Simulation summary

Formula	System	Functional	Remark	Initial-state Ga 1s core-level binding energy shift relative to the Ga average in the defect-free film [eV]	Initial-state chemical shift of the Ga 1s XPS binding energy from the same atom's defect-free value [eV]
amorphous ternary oxide containing gallium and zinc in a mole ratio of 5 to 1	Ga atom (bonded to 5 O; 3.27 Å from the defect) (the lower in shift of 2 such) at an O vacancy (charge 0; the missing O was bonded to 3 Ga; nearest metals Ga at 1.5 Å, Ga at 1.5 Å, Ga at 2.4 Å, Ga at 2.9 Å and Ga at 3.3 Å)	r2SCAN	not checked against measurements; a learned potential made the glass; with the core hole its sign may differ	0.04	-0.05
amorphous In-Ga oxide (In:Ga = 1:2)	Ga atom (bonded to 5 O; 3.85 Å from the defect) at an O vacancy with one H 4.3 Å away (charge +1; as H on metal; the missing O was bonded to 1 In and 2 Ga; the metals nearest to the vacant site are Ga at 1.9 Å, In at 2.0 Å, Ga at 2.3 Å, In at 2.9 Å and Ga at 3.5 Å)	r2SCAN	not checked against measurements; a learned potential made the glass; without the cell's charged background, about 0.2 eV higher per unit of positive charge; with the core hole its sign may differ	-0.30	-0.04
amorphous oxide with a metal composition of In:Ga:Zn = 1:4:1	Ga atom (bonded to 5 O; 1.97 Å from the defect) at an O vacancy (charge +2; the missing O was bonded to 1 In, 1 Ga and 1 Zn; nearest metals Ga at 2.0 Å, Zn at 2.3 Å, In at 2.8 Å, Ga at 3.1 Å and Zn at 3.1 Å)	r2SCAN	not checked against measurements; a learned potential made the glass; includes a lasting rearrangement of the glass; without the cell's charged background, about 0.2 eV higher per unit of positive charge; with the core hole its sign may differ	-0.12	-0.06
amorphous oxide with a metal composition of In:Ga:Zn = 2:3:1	Ga atom (bonded to 4 O; 2.38 Å from the defect) at an O vacancy holding one H (charge +1; as H on metal; the missing O was bonded to 1 In, 2 Ga and 1 Zn; nearest metals Ga at 2.0 Å, Zn at 2.1 Å, In at 2.3 Å, Ga at 2.4 Å and Ga at 3.4 Å)	r2SCAN	not checked against measurements; a learned potential made the glass; includes a lasting rearrangement of the glass; without the cell's charged background, about 0.2 eV higher per unit of positive charge; with the core hole its sign may differ	-0.21	-0.12
amorphous ternary oxide containing indium and gallium in a mole ratio of 1 to 5	Ga atom (bonded to 5 O; 3.88 Å from the defect) at interstitial H (charge +1; as a hydroxyl; nearest metals Ga at 2.2 Å, Ga at 2.5 Å, In at 2.6 Å, Ga at 2.8 Å and Ga at 3.0 Å)	r2SCAN	not checked against measurements; a learned potential made the glass; without the cell's charged background, about 0.2 eV higher per unit of positive charge; with the core hole its sign may differ	0.35	0.17
amorphous In-Ga-Zn oxide (In:Ga:Zn = 3:2:1)	Ga atom (bonded to 4 O; 2.92 Å from the defect) at an O vacancy holding one H (charge -1; as H on metal; the missing O was bonded to 1 In, 2 Ga and 1 Zn; nearest metals Ga at 1.8 Å, In at 1.9 Å, Ga at 2.3 Å, Zn at 2.3 Å and Ga at 3.5 Å)	r2SCAN	not checked against measurements; a learned potential made the glass; metals trap two of the electrons, and in HSE06 such forms are almost never as stable as charge +1; without the cell's charged background, about 0.2 eV higher per unit of positive charge; with the core hole its sign may differ	0.26	0.13
amorphous oxide with a metal composition of In:Ga:Zn = 2:1:3	Ga atom (bonded to 4 O; 3.44 Å from the defect) at an O vacancy (charge +2; the missing O was bonded to 2 In and 1 Zn; nearest metals Zn at 2.4 Å, Zn at 2.6 Å, In at 2.7 Å, In at 3.0 Å and In at 3.1 Å)	r2SCAN	not checked against measurements; a learned potential made the glass; without the cell's charged background, about 0.2 eV higher per unit of positive charge; with the core hole its sign may differ	0.34	0.08
amorphous ternary oxide containing gallium and zinc in a mole ratio of 2 to 1	Ga atom (bonded to 4 O; 2.37 Å from the defect) at an O vacancy holding two H (charge +2; as one H on metal and a hydroxyl; the missing O was bonded to 2 Ga and 2 Zn; nearest metals Ga at 1.9 Å, Zn at 1.9 Å, Ga at 2.4 Å, Zn at 2.5 Å and Zn at 3.3 Å)	r2SCAN	not checked against measurements; a learned potential made the glass; without the cell's charged background, about 0.2 eV higher per unit of positive charge; with the core hole its sign may differ	0.12	0.12